Simulation summary

crystal; symmetry; case; theory; remark; result
4H-carborundum; P63mc, #186; pair made of vanadium replacing silicon and an interstitial fluorine atom, in its lowest form at each charge; DFT-r2SCAN; not checked against measurements; "trap level E_t − E_v (0/−1) 1.26 eV; pressure coefficient of the (0/-1) charge transition level with respect to the valence band edge 11 meV/GPa; pressure coefficient of E_C − ε(0/-1) -9 meV/GPa"
monoclinic gallium sesquioxide; -; Ca_Ga-Cl_O complex, in its lowest form at each charge; HSEsol; not checked against measurements; "trap level E_t − E_v (+1/0) 0.40 eV; pressure coefficient of the (+1/0) charge transition level with respect to the valence band edge -8 meV/GPa; pressure coefficient of E_C − ε(+1/0) 53 meV/GPa"
ordered Hf0.5Zr0.5O2; P-1, #2; point defect Au_i, an ordered alloy; G0W0 from r²SCAN + r²SCAN relaxation energies; "a lower state may be missing; spin-orbit coupling matters here, and is left out; less sure for a partly filled d or f shell; the carriers may be the host's own; an unsure finite-size correction; the host's gap may be too narrow; not converged with the cell's size; not checked against measurements"; trap level E_t − E_v (+3/+1) 1.99 eV
monoclinic HfO2; P21/c; Sn on Hf's site next to interstitial H, net spin 0 μB at charge -1 and 1 μB at charge -2, in a metastable form at charge -2; DFT-HSE06; "one charge is never the lowest (negative U); the pair isn't bound at some charges"; "trap level E_t − E_v (−1/−2) 5.21 eV; trap depth E_c − E_t (−1/−2) 0.51 eV"
diamond cubic Si; Fd-3m; Al on Si's site next to interstitial Ni, net spin 1 μB at charge 0 and 0 μB at charge -1; DFT-HSE06; -; "trap level E_t − E_v (0/−1) 0.72 eV; trap depth E_c − E_t (0/−1) 0.42 eV"